DFT results

r²SCAN+rVV10 run on lanthanum-doped wurtzite GaN (16.7% of cation sites), fully relaxed Ga₄₀La₈N₄₈ supercell, one special quasi-random structure finished: volume per cation site = 25.34 Å³, c/a ratio = 1.609, mean internal parameter u = 0.3800
r²SCAN-D4//ωB97X-D3(BJ) run on the gas-phase dissociative ionization e⁻ + InH2Et → InHEt + H⁺ + 2 e⁻ (remark: not checked against measurements) finished: thermochemical threshold energy at 0 K = 16.49 eV
r²SCAN-D4/SMD//B3LYP-D4 run on Sc–O bond cleavage in Sc(OH)₂(H₂O)-OSc(OH)₂(H₂O) (a cluster model of Sc₂O₃) by HF₂⁻ in aqueous solution, 3 addl. explicit H2O, 1 M etchant, alt. path (not lowest found), ligand association at the metal first (remark: this method missed its lab check; the metal has fewer neighbors than in many solids, so may react far more easily than its film; the metal may hold too few waters; ωB97M-V's barriers on metals are below measured ones; forms with a further bridge, which can be much lower, were left out) finished: Gibbs energy barrier at 25 °C (largest rise from the reactants or any minimum reached first) = 48.0 kJ/mol
detailed balance with unit sticking on rev-vdW-DF2 run on Al(CH₂CHCH₂)(CH₃)₂ on the Al/Co-terminated (110) surface of CoAl (remark: this method missed its lab check on binding energies; a bond is so stretched that an adsorbate may be little more than its pieces; some starts fell apart, so it may be short-lived) finished: log10 of the desorption rate constant in s⁻¹ (200 °C) = -10.0, log10 of the desorption rate constant in s⁻¹ (300 °C) = -5.1, log10 of the desorption rate constant in s⁻¹ (400 °C) = -1.7
r²SCAN+rVV10 run on initially bare Si0.5Ge0.5(100), with buckled dimers (p(2×2)), after adsorbing 1.6 F per nm², reaction HF(g) → F(surface) + 1/2 H2(g), 1.23 nm² cell (remark: this method missed its lab check on metals; one random arrangement of the alloy) finished: mean reaction energy (from zero up to this coverage) = -1.81 eV
ωB97M-V//ωB97X-D3(BJ) run on the product complex of the gas-phase silylation Pt(CH2CHCH2)2 + Si2H6 → Pt(CH2CHCH2)(SiH3) + SiH3CH2CHCH2, singlet (remark: not checked against measurements) finished: enthalpy at 298 K relative to the separated reactants = -118.7 kJ/mol
DD-r²SCAN run on α-Al2O3 in R-3c, vacancy of O next to a vacancy of O, in its lowest form at each charge (remark: not checked against measurements) finished: lowest principal value of the elastic dipole (positive if it expands the crystal) (charge 0) = -6.9 eV, middle principal value of the elastic dipole (positive if it expands the crystal) (charge 0) = -2.6 eV, highest principal value of the elastic dipole (positive if it expands the crystal) (charge 0) = -0.8 eV
rev-vdW-DF2 run on the reaction CH3N(CH2)CH2CHN(CH3)CH3* → CH3N(CH2)CH2CHN(CH2)CH3* + H* on Co/Si-terminated CoSi(100) (remark: this method missed its lab check) finished: activation barrier from the adsorbed reactant = 0.79 eV
r2SCAN run on TiC in Fm-3m, neutral Ti vacancy, reconstructed, with host C displaced off the lattice sites, removed Ti referred to the pure element (remark: not checked against measurements) finished: formation energy = 6.50 eV
HSE06 run on tetragonal perovskite lead titanium oxide, Wᵢ defect (remark: a lower state may be missing; spin-orbit coupling matters here, and is left out; less sure for a partly filled d or f shell; an unsure finite-size correction; the host's gap is unsure; the guest may have taken a host atom's site; this method missed its lab check) finished: transition level above valence band (+6/+5) = 1.74 eV, transition level below conduction band (+6/+5) = 1.41 eV
HSE06-D3(BJ)//r²SCAN+rVV10 with a ωB97M-V cluster correction run on H/Si(100)-(2×1) with one H at each end of every dimer, reaction Si-H* + GaEt3 → Si-GaEt2* + C2H6 (ligand exchange on a hydrogen-ended surface), periodic cell with a 1.18 nm² cross section (remark: not checked against measurements) finished: activation barrier (from the adsorbed state) = 1.22 eV, transition-state energy (relative to the separated reactants) = 0.50 eV, reverse barrier (from the adsorbed products) = 1.86 eV, overall barrier (largest rise from any state to a later one, desorption included) = 1.22 eV
HSE06 run on m-zirconium oxide, Hᵢ–N_O center, charge -1, spin 1/2, on the O site with 3 Zr at a mean 2.09 Å, about C1 symmetry, nucleus: Zr with 7 O at 2.09 to 2.27 Å, 3.3 Å from the atom with the most spin (remark: not checked against measurements; this charge is never the stable one) finished: quadrupole coupling eQVzz/h of ⁹¹Zr = -16.0 MHz, field-gradient asymmetry η = 0.32